HSE06 hybrid DFT predicts that Te-site SH substitutional in a freestanding trigonal-prismatic (2H) MoTe₂ monolayer (remark: the defect holds the carrier little better than the perfect sheet does; such values missed their lab check) has a (2−/−) defect level above the top of the valence band of 1.91 eV, a (2−/−) defect level below the bottom of the conduction band of -0.34 eV and an absolute (-1/-2) transition level (vacuum level = 0) of -3.30 eV. harmonic transition-state theory on RPBE//rev-vdW-DF2 gives cyclo[C(CHCH₂)CHCHCHCH]_ad + O_ad → cyclo[C(CHCH)CHCHCHCH]_ad + OH_ad on the (101̄1) surface of Ru a base-10 logarithm of the per-site forward rate constant in s⁻¹ at 200 °C and unit coverages of -1.1, a base-10 logarithm of the per-site forward rate constant in s⁻¹ at 300 °C and unit coverages of 1.4, a base-10 logarithm of the per-site forward rate constant in s⁻¹ at 400 °C and unit coverages of 3.1 and a log10(k_rev/s⁻¹) at 300 °C, per site at unit coverages of 4.3. RPBE//rev-vdW-DF2 gives the reaction CH3N(CH2)CH3* → CH3N(CH)CH3* + H* on Co(0001) (remark: not checked against measurements) an energy change of the surface reaction, each species adsorbed on its own of 0.02 eV. HSE06 hybrid DFT gives N_C in C (space group Fd3̄m, #227) (spin-1/2 defect with charge 0 in a roughly C_3v configuration) an integrated spin density summed over all C sites of 0.81 electrons and an integrated spin density summed over all N sites of 0.18 electrons. r2SCAN meta-GGA gives the Mg_Zn–Si_Ga complex in InGaZnO₄ (space group P2/m, #10) (Ga and Zn ordered in rows, charge +1, atom: Si with 4 O at 1.63 to 1.68 Å, part of the defect) a ground-state Bader charge of Si of 3.20 e. r²SCAN+rVV10 gives a free-standing (101) film of 2 cation layers cut from tetragonal (P42/nmc) HfO2 (indexed on a 3.6 × 3.6 × 5.2 Å cell, bare) (remark: not checked against measurements) a d_1,2 (cation layers numbered from the surface, mean of both surfaces) of 2.816 Å. r²SCAN-D4//ωB97X-D3(BJ) gives the gas-phase dissociative electron attachment e⁻ + WF5Cl → WF5 + Cl⁻ (remark: not checked against measurements) a thermochemical reaction threshold ΔE(0 K) of 0.10 eV. HSE06 on r²SCAN geometries gives an In atom (bonded to 4 O; to 6 O without the defect; 2.55 Å from the defect) at an O vacancy holding one H (charge -1; as H on metal; the missing O was bonded to 3 In and 1 Ga; nearest metals In at 1.6 Å, In at 1.7 Å, In at 2.5 Å, In at 3.3 Å and In at 3.4 Å) in amorphous mixed oxide of indium, gallium and zinc in the atomic proportions 4:1:1 (remark: such values missed their lab check, which had only other elements; a learned potential made the glass; it may ionize in a larger cell; metals trap two of the electrons, and in HSE06 such forms are almost never as stable as charge +1) an indium-115 quadrupolar coupling C_Q of 232 MHz. HSE06-D3(BJ)//r²SCAN+rVV10 predicts that the reaction AlCl3(NH3)* + NH3(g) → AlCl3(NH3)2* at a top Al atom (originally bonded to 3 O) on bare amorphous Al2O3 (1.11 nm² cell) (remark: not checked against measurements; a state may be metastable; one patch of a glass that a learned potential made) has a ΔE_rxn for the ligand-uptake step of -0.95 eV. HSE06 hybrid DFT predicts that V_O near an interface of HfO₂/SiO₂/Si(110) (Hf-coordinated site (CN = 3) in a-HfO₂, d = 0.9 Å from interface 2, the first SiO₂/HfO₂ junction) (remark: one site in one model; this method missed its lab check) has an isotropic 177Hf hyperfine splitting constant of the atom bearing the most spin density, in the +1 charge state of 228.1 MHz. DFT-LDA predicts that wurtzite AlN with B on 16.7% of the cation sites and Y on 16.7% of the cation sites (stress-free, one quasi-random Al32B8Y8N48 cell) has a longitudinal sound velocity v_33^D of 9.16 km s⁻¹. ωB97X-D3(BJ) gives an intermediate of the gas-phase oxidative addition RhH(CO)3 + H2 → RhH3(CO)3 (singlet, with both the old and the new bonds) a ΔS with respect to the free reactants at 298 K and 1 bar of -113.3 J/(mol K) and a sum of Hirshfeld charges on the atoms of the first reactant of -0.01 e. PBEsol ΔSCF on r²SCAN geometries gives Fᵢ in c-In₂O₃ (charge -1, atom: F with 4 In at 2.23 to 2.44 Å and 6 O at 2.45 to 2.55 Å, part of the defect) (remark: such values missed their lab check, which had only other elements) a F 1s BE shift referenced to the fluorine-on-oxygen defect with charge +1 of -1.96 eV. PBE0-D3(BJ) on r²SCAN+rVV10 geometries predicts that one N2 molecule in amorphous HfSiO4 (at one cell's lowest site, centred 2.59 Å from the nearest atom of the undisturbed glass, closest contact N to O 2.65 Å) (remark: not checked against measurements; a learned potential made the glass) has a solution energy (relative to the free gas, negative if bound) of 0.01 eV. CCSD(T)//PBE0-D3(BJ) gives the gas-phase reaction Rh(CH2CHCH2)3 → RhH(CH2CHCH2)2 + CH2CCH2 (remark: not checked against measurements) an enthalpy of reaction at 298 K of 192.8 kJ/mol. HSE06-D3(BJ)//r²SCAN+rVV10 predicts that the reaction O-H* + TiBr4 → O-TiBr3* + HBr on amorphous SiO₂ with 4.1×10¹⁴ OH/cm² (in-plane cell area 1.45 nm²) (remark: r2SCAN+rVV10 missed its lab check on barriers; a higher saddle may lie on the way; a lower path may exist; one patch of a glass that a learned potential made; the adsorbed and transition states count from slightly different forms of the surface; the slab has a lower form) has a surface reaction barrier starting from the adsorbed state of 0.54 eV.